{"compound": "cubic PtMg₂Sc", "space_group": "F-43m", "method": "r²SCAN", "reflectivity for light of wavelength 450 nm [%]": 41, "reflectivity for light of wavelength 550 nm [%]": 45, "reflectivity for light of wavelength 633 nm [%]": 37, "reflectivity for light of wavelength 650 nm [%]": 39}